Simulation summary

Within r2SCAN, the F-Y pair (F_O–Y_Hf) in baddeleyite-type HfO₂ (most stable geometry for each charge state) (remark: not checked against measurements) is found to have a lowest eigenvalue of the elastic dipole tensor in charge state 0 (positive for lattice expansion) of 5.6 eV, a median of the three elastic dipole tensor eigenvalues for the defect with charge 0 (positive when the crystal tends to expand) of 8.7 eV and a maximum eigenvalue of the elastic dipole tensor Pij for q = 0 (positive = expansive) of 12.5 eV.